Formula  Space group  Case  Method  Remark  Result
amorphous In-Ga-O with In:Ga = 1:5  -  Ga atom (with a share of the trapped electrons; neighbours O at 1.90, 1.90 and 1.91 Å; nearest metal In at 2.65 Å; 1.7 Å from the defect) at an O vacancy holding one H (charge -1; as H on metal; the missing O was bonded to 1 In and 2 Ga; nearest metals Ga at 1.7 Å, In at 1.8 Å, Ga at 2.2 Å, Ga at 3.2 Å and Ga at 3.3 Å)  r2SCAN  not checked against measurements; a learned potential made the glass; metals trap two of the electrons, and in HSE06 such forms are almost never as stable as charge +1; without the cell's charged background, about 0.2 eV higher per unit of positive charge; with the core hole its sign may differ  initial-state Ga 1s core-level shift (CLS) from the mean Ga binding energy in the defect-free film -0.10 eV; defect-induced initial-state shift in the Ga 1s binding energy of the same atom -0.15 eV
α-Al2O3  R-3c, No. 167  La-La pair (La_Al–La_Al), charge -1, spin 1/2, about C1 symmetry, nucleus: Al with 6 O at 1.81 to 1.99 Å, 3.86 Å from the atom with the most spin  DD-PBE0 on HSE06 geometries  the isotropic part lacks core polarization  ²⁷Al isotropic hyperfine coupling constant 50.1 MHz; ²⁷Al anisotropic hyperfine constant b (A∥ = a + 2b) 1.63 MHz
amorphous In2O3  -  In atom (bonded to 6 O; 3.21 Å from the defect) at an O vacancy holding two H (charge 0; as two H on metals; the missing O was bonded to 3 In; nearest metals In at 2.2 Å, In at 2.3 Å, In at 2.4 Å, In at 3.2 Å and In at 3.2 Å)  r2SCAN  not checked against measurements; a learned potential made the glass; with the core hole its sign may differ  initial-state In 1s core-level shift (CLS) from the mean In binding energy in the defect-free film -0.05 eV; defect-induced initial-state shift in the In 1s binding energy of the same atom -0.13 eV
near-interfacial F_i defect in an a-HfO2/a-InGaZn4O7 stack  -  host a-HfO2, depth from interface 1: 4.6 Å, bonded neighbors: 2 Hf at q = +1, 3 Hf at q = -1  HSE06  one site in one model; this method missed its lab check  a_iso (17O, atom with the most spin, q = 0) -36.3 MHz